Computed values

RuIn3 intermetallic (P4_2/mnm, #136) / r²SCAN / volume: 22.6 Å3/atom
VTaO4 (Cmc21), at 5 GPa / GGA-PBEsol / mass density: 7.515 g/cm^3 / mean NN distance: 1.940 Å / average distance from the V site to its 5 nearest neighbors: 2.045 Å